DFT results

HSE06 hybrid DFT predicts that Sn<sub>Ti</sub> in ordered PbZr<sub>0.5</sub>Ti<sub>0.5</sub>O<sub>3</sub> (R3m, rhombohedral) (with the pure elements as reservoirs) (remark: a hybrid suits this metal reservoir poorly; not checked against measurements) has a formation energy with Fermi level in mid gap of 4.72 eV, a most stable charge with Fermi level in mid gap of 0.00 e and a formation energy with Fermi level at valence band top (charge 0) of 4.72 eV. ωB97M(2)//PBE0-D3(BJ) predicts that the gas-phase reaction CH3CH(OH)CH2NCH2 → CH3CHOH + CH2NCH2 (remark: not checked against measurements) has a reaction enthalpy at 298 K of 324.6 kJ/mol. PBEsol ΔSCF on r2SCAN geometries gives Mg on Hf's site in monoclinic HfO2 (P21/c) (charge 0, atom: Hf with 6 O at 2.04 to 2.20 Å, 3.7 Å from the defect) (remark: such values missed their lab check, which had only other elements; the frozen core may make Hf's shifts 10 to 20% too large) a core-level Hf 4f binding-energy shift (relative to the perfect crystal) of 0.10 eV. HSE06 hybrid DFT gives Rh<sub>Ga</sub> in IGZO (P2/m, monoclinic) (Ga and Zn ordered in rows, charge +1, spin 1/2, about Cs symmetry, nucleus: Rh with 5 O at 1.86 to 2.05 Å, part of the defect and with the most spin) (remark: transition-metal guests' couplings missed their lab check; the orbital term is left out, and may be large) an isotropic ¹⁰³Rh hyperfine coupling a of 48.5 MHz and an axial ¹⁰³Rh hyperfine coupling b (A∥ = a + 2b) of 24.7 MHz. transition-state theory with Eckart tunneling on PW6B95-D3(BJ)//ωB97X-D3(BJ) gives the gas-phase abstraction Rh(MeCp)(chd) + H → Rh(cyclo[C(CH2)CHCHCHCH])(chd) + H2 (chd: 1,3-cyclohexadiene) (remark: not checked against measurements) a log10 of the rate constant in cm³ molecule⁻¹ s⁻¹ (100 °C, high-pressure limit) of -13.3, a log10 of the rate constant in cm³ molecule⁻¹ s⁻¹ (200 °C, high-pressure limit) of -12.9, a log10 of the rate constant in cm³ molecule⁻¹ s⁻¹ (300 °C, high-pressure limit) of -12.6 and a log10 of the rate constant in cm³ molecule⁻¹ s⁻¹ (400 °C, high-pressure limit) of -12.4. LAK on r2SCAN geometries predicts that an H atom (neighbours In at 1.88 Å (which has 4 O), In at 2.00 Å (5 O); nearest O at 2.78 and 2.88 Å) at an O vacancy holding one H (charge +1; as H on metal; the missing O was bonded to 3 In; nearest metals In at 2.0 Å, In at 2.1 Å, In at 2.8 Å, In at 3.3 Å and In at 3.7 Å) in amorphous In-Zn oxide (In:Zn = 2:1) (remark: such values missed their lab check, which had only other elements; a learned potential made the glass) has a quadrupole coupling C_Q of ²H of 0.069 MHz and a field-gradient asymmetry η of 0.03. optB88-vdW//r2SCAN+rVV10 gives the reaction O-H* + Ru(PhEt)(Et-chd) → O-Ru(PhEt)(Et-chd·H)* (Ru(PhEt)(Et-chd) = (1-ethyl-1,4-cyclohexadiene)(ethylbenzene)ruthenium) at a full inhibitor layer of butylphosphonic acid (bound by BuPO3H2 + OH* → PC4H10O3* + H2O; 3.4 per nm²), less one molecule per cell, on a-SiO<sub>2</sub> with a surface OH coverage of 4.1 per nm² (1.45 nm² cell) (remark: not checked against measurements; a spectator ligand has slipped on or left its metal; an unconfirmed saddle; one patch of a glass that a learned potential made; the slab has a lower form) a transition-state energy (relative to the separated reactants) of 0.20 eV, an activation barrier (from the adsorbed state) of 1.64 eV and a shift of the transition-state energy by the inhibitor (inhibited less uninhibited surface, each at its best site) of 1.37 eV. HSE06 on r2SCAN geometries gives GaAs (F-43m) with C replacing 3.7% of the As atoms (8.1×10²⁰ cm⁻³) (periodic array of neutral dopants, at the undoped r2SCAN lattice, no spin-orbit coupling) (remark: this method missed its lab check) a rise of the absorption edge (undoped host with as many holes in rigid bands) of 0.480 eV, an optical effective mass (undoped host with as many holes in rigid bands) of 0.408 m_e and a unscreened plasma energy (undoped host with as many holes in rigid bands) of 1.66 eV. HISS + transition-state theory with a kT/h prefactor predicts that a regular In-O bond near the interface of amorphous Al2O3 on bixbyite In2O3(001) (0.6 Å into the bixbyite In2O3 from interface 2, total charge 0, reaction: In-O + H2 → In-H + H-O) (remark: one path at one site in one model; not checked against measurements) has a log10 of the zero-point-corrected forward rate per second (at 125 °C) of -4.1 and a log10 of the zero-point-corrected forward rate per second (at 400 °C) of 3.1. rev-vdW-DF2//r2SCAN+rVV10 gives H2 adsorbed on a full inhibitor layer of acetic acid (bound by AcOH + NH2* → C2H3O2* + NH3; 4.3 per nm²) on amorphous Si<sub>3</sub>N<sub>4</sub>, surface groups: 4.3 NH<sub>2</sub>/nm² + 4.3 NH/nm² (1.16 nm² cell) (remark: r2SCAN+rVV10 missed its lab check on layers' densities and losses; one patch of a glass that a learned potential made; the slab has a lower form) a molecular adsorption energy (negative if bound) of -0.10 eV. ωB97X-D3(BJ) predicts that the gas-phase reaction Mo(cyclo[CH2CHCHCHCHCHCH])(CO)2 + B(OH)(OSiH3)2 → MoH(cyclo[CH2CHCHCHCHCHCH])(OB(OSiH3)2)(CO)2 (second reactant: a molecular model of boron's hydroxyl; surface modeled: silica) has a reaction entropy at 298 K and 1 bar of -192.1 J/(mol K) and a zero-point contribution to the reaction enthalpy of -3.3 kJ/mol. r2SCAN meta-GGA predicts that a suspended 1.53 nm diameter [110]-oriented nanowire of IrAl (Pm-3m, cubic) (58 atoms per repeat, as Al29Ir29, 300 K, current along the wire) (remark: not checked against measurements; magnetic here, unlike the bulk, perhaps spuriously; functionals differ widely on its moments; its moments gain little, and may vanish with more k-points; the k-mesh may miscount a channel) has a ballistic conductance (Fermi level shifted by -0.2 eV) of 9.18 G₀, a ballistic conductance (Fermi level shifted by -0.1 eV) of 10.4 G₀, a ballistic conductance (Fermi level shifted by +0.1 eV) of 8.65 G₀ and a ballistic conductance (Fermi level shifted by +0.2 eV) of 7.58 G₀. DFT (PBEsol) gives the Au solute atom at the (111) surface of nickel (Fm-3m, cubic) (unreconstructed, with the B step (close-packed, with a triangular microfacet), on the vicinal (332) surface with terraces 11.3 Å wide, one Au per 7.3 Å of step, with Au as an adatom on the terrace, in an fcc hollow) a magnetic moment of Au of 0.1 μB. transition-state theory on r2SCAN+rVV10 gives the reaction [C2H3O2]* + MoCp2H2 → H* + [C2H3O2]MoH(C5H5)2* (MoCp2H2 = bis(cyclopentadienyl)dihydridomolybdenum) at a full inhibitor layer of acetic acid (bound by AcOH → C2H3O2* + ½ H2; 7.4 per nm²), less one molecule per cell, on W (110), bare (1.48 nm² cell, gas at 10 Pa) (remark: not checked against measurements; from a constrained structure, not a true saddle; with estimated vibrations) a log10 of the prefactor of the reaction from the adsorbed state in s⁻¹ (250 °C) of 12.2 and a log10 of the rate constant of the reaction from the adsorbed state in s⁻¹ (250 °C) of -62.2. rev-vdW-DF2 predicts that W-site Mn paired with a neighbouring Se vacancy in free-standing ML 2H-WSe<sub>2</sub> (remark: its spin or shape changed in this method; a lower bound, as the guest's own compounds aren't counted; not checked against measurements) has a formation energy when neutral (W-rich, with Mn from α-Mn) of 2.55 eV and a formation energy when neutral (Se-rich, with Mn from α-Mn) of 1.81 eV. r2SCAN meta-GGA gives Sb<sub>Se</sub> in zincblende zinc selenide (F-43m, cubic) (remark: the spin is unsure) a unpaired electrons (charge 0) of 1 and a unpaired electrons (charge -1) of 0.0. collision theory for hard spheres 5 Å across predicts that the gas-phase ligand exchange InF3 + AlCl3 → InClF2 + AlCl2F (remark: not checked against measurements; no saddle was found, and the real rate may be far lower; the pair may be trapped as a complex) has a log10 of an upper bound on the rate constant in cm³ molecule⁻¹ s⁻¹ (100 °C, high-pressure limit) of -9.6, a log10 of an upper bound on the rate constant in cm³ molecule⁻¹ s⁻¹ (200 °C, high-pressure limit) of -9.5, a log10 of an upper bound on the rate constant in cm³ molecule⁻¹ s⁻¹ (300 °C, high-pressure limit) of -9.5 and a log10 of an upper bound on the rate constant in cm³ molecule⁻¹ s⁻¹ (400 °C, high-pressure limit) of -9.5. r2SCAN on HSE06 geometries predicts that a vacancy of O next to a vacancy of O in HfZrO4 (Pc) (polar orthorhombic phase, Hf and Zr in alternate (001) planes, charge -1, spin 1/2, on the O site with 2 Hf and 2 Zr at a mean 2.19 Å and the O site with 2 Hf and 2 Zr at a mean 2.19 Å, about C1 symmetry, nucleus: Zr with 6 O at 2.09 to 2.33 Å, 3.44 Å from the atom with the most spin) (remark: not checked against measurements; this charge is never the stable one) has a quadrupole coupling eQVzz/h of ⁹¹Zr of -21.3 MHz. r2SCAN-D4//ωB97X-D3(BJ) gives ion-pair production in the gas phase (e + Co(CO)(NO)(PF<sub>3</sub>) → Co(CO)(PF<sub>3</sub>)⁺ + NO⁻ + e) (remark: not checked against measurements) a thermochemical threshold energy at 0 K of 9.45 eV. r2SCAN+rVV10 gives the reaction O-H* + InMe2(dmp) → O-InMe(dmp)* + CH4 (first ligand exchange; dmp = 3-dimethylaminopropyl) on hydroxylated β-Ga2O3(010), with 5.8 terminal OH and 5.8 bridging OH per nm² (1.37 nm² cell) (remark: not checked against measurements) an adsorption energy before reaction (negative if bound) of -0.95 eV and a reaction energy (from the separated reactants to the separated products, at the best site found) of -1.79 eV. rev-vdW-DF2 predicts that MoOCl<sub>3</sub>* on Mo(110) (remark: this method missed its lab check; some starts fell apart, so it may be short-lived) has an adsorption energy (negative if bound) of -5.36 eV and a formation energy (against Mo(s), HCl(g), H2O(g) and H2(g)) of -5.78 eV. transition-state theory on HSE06-D3(BJ)//r2SCAN+rVV10 predicts that the reaction NH2* + H* → NH3(g) (recombinative desorption) at two neighbouring top atoms (Ga-NH2 and Ga-H) on otherwise hydrogen-passivated GaN(0001) with an in-plane strain of −3.0% (H on three top atoms in four, 0.99 nm² cell) (remark: r2SCAN+rVV10 missed its lab check on barriers; the products lie above the transition state; the surface rearranged as it relaxed) has a log10 of the rate constant of crossing the barrier in s⁻¹ (700 °C) of 4.6, a log10 of the rate constant of crossing the barrier in s⁻¹ (900 °C) of 6.2 and a log10 of the rate constant of crossing the barrier in s⁻¹ (1100 °C) of 7.3. one-shot HSE06 on r2SCAN+rVV10 orbitals and geometries predicts that a T-phase (P42/nmc) ZrO<sub>2</sub> (100) film with 8 layers of metal ions and vacuum on both sides (indexed on a 3.6 × 3.6 × 5.2 Å cell, with 1 NH3 taken up on each face per 37 Å² cell) (remark: this method missed its lab check; it may have no barrier to the lower form; sensitive to the arrangement of H; only metastable; the k-mesh can miss a band edge) has an ionisation energy (from the bulk band edge, face with the higher vacuum level) of 8.05 eV and an ionisation energy (from the bulk band edge, face with the lower vacuum level) of 7.11 eV. r2SCAN+rVV10 gives the reaction Hf* + 4 F* + 3 SiCl4(g) → Hf vacancy + HfFCl3(g) + 3 SiFCl3(g) at a top Hf atom (originally bonded to 6 F) on non-crystalline HfOF<sub>2</sub> (1.39 nm² cell) (remark: this method missed its lab check on which materials etch; one site of one small amorphous model) an overall reaction energy per atom removed of 1.88 eV. r2SCAN + Boltzmann transport with a constant mean free path gives Hf<sub>3</sub>Te<sub>2</sub> (I4/mmm, tetragonal) (r2SCAN structure) (remark: not checked against measurements; without dispersion, so weakly bound layers or chains may lie too far apart) a transverse orbital magnetoresistance Δρ/ρ (averaged over three axes, with field times mean free path at 100 T nm) of 1.1 %, a transverse orbital magnetoresistance Δρ/ρ (averaged over three axes, with field times mean free path at 1000 T nm) of 42 %, a longitudinal orbital magnetoresistance Δρ/ρ (averaged over three axes, with field times mean free path at 100 T nm) of 0.41 % and a longitudinal orbital magnetoresistance Δρ/ρ (averaged over three axes, with field times mean free path at 1000 T nm) of 14 %. DFT-LDA gives perovskite-type SrTiO<sub>3</sub> with 2 La and 1 vacancy, both on the Sr sublattice, per 8 formula units (lowest arrangement found, stress-free, space group P-4m2, pseudocubic axes a ≤ b ≤ c) (remark: not checked against measurements) a lattice constant a of 3.836 Å, a lattice constant b of 3.836 Å, a lattice constant c of 3.860 Å, a volume per formula unit of 56.82 Å³ and a mean bond angle at the anions that join octahedra of 167.8 degrees. transition-state theory on r2SCAN+rVV10 predicts that the reaction In (adatom) + Ga (top layer) → In (top layer) + Ga (adatom) (an adatom's exchange into the top layer) on clean GaSb(110) surface (1.58 nm² cell) (remark: not checked against measurements) has a log10 of the rate constant of crossing the barrier in s⁻¹ (400 °C) of 5.1, a log10 of the rate constant of crossing the barrier in s⁻¹ (550 °C) of 6.5 and a log10 of the rate constant of crossing the barrier in s⁻¹ (700 °C) of 7.4. r2SCAN meta-GGA predicts that W_Ta in a-Ta<sub>2</sub>N (mean over sites) (remark: not checked against measurements; a learned potential made the glass; sites were chosen for an easy hop of the host's atom) has a binding energy to a neighbouring Ta vacancy (positive if they attract) of -0.16 eV, a barrier to hop into a neighbouring Ta vacancy of 0.60 eV and an activation energy of the vacancy hop relative to Ta's own (barrier difference less binding) of 0.09 eV. harmonic transition-state theory on optB88-vdW//rev-vdW-DF2 gives the reaction Ta(CH3)3Cl2* → Ta(CH3)3Cl* + Cl* on Al-terminated Al3Ta(110) (remark: the same calculation in rev-vdW-DF2 missed its lab check on barriers; an adsorbed state has a lower form, perhaps behind a barrier) a log10 of the forward rate constant in s⁻¹ (200 °C) of 9.5, a log10 of the forward rate constant in s⁻¹ (300 °C) of 9.9 and a log10 of the forward rate constant in s⁻¹ (400 °C) of 10.2. optB88-vdW//rev-vdW-DF2 gives the loss of one H atom from adsorbed H<sub>2</sub>O to the Ir(111) surface, leaving OH* and H*, at an oxygen precoverage of 5.8 atoms per nm² (1.03 nm² cell) (remark: the same calculation in rev-vdW-DF2 missed its lab check on clean surfaces' barriers; any barrier to entering the layer is left out) an energy of the transition state relative to the gas-phase reactant of 0.29 eV. B2GP-PLYP-D3(BJ)//ωB97X-D3(BJ) gives bond scission in a free CF<sub>3</sub>CN molecule to form CF<sub>3</sub> and CN (parent molecule: trifluoroacetonitrile) (remark: not checked against measurements) a bond dissociation energy at 0 K of 4.92 eV. rev-vdW-DF2 gives an ordered monolayer of the thiol C10H5F17S (R-SH → RS* + ½ H2, R = 1H,1H,2H,2H-perfluorodecyl) on bare (111)-oriented silver surface (2.32 molecules per nm², 1 per cell) (remark: not checked against measurements) a work function of the uncoated surface of 4.77 eV.